DFT results

compound  symmetry  lab value  functional  ρ [g/cm^3]  decomposition energy (negative if stable) [meV/atom]  cohesive energy (E<sub>coh</sub>) [eV atom⁻¹]
NaBC4N4  Fd-3m  density = 1.15 g/cm³ (cubic, single crystal, calculated from X-ray cell)  r²SCAN  1.12  437  5.68